Calculated properties

CsRbO2 (space group C2/c) (on the lattice of CsKO2) was studied in evGW0@r2SCAN, where its calculated E_g equals 4.22 eV.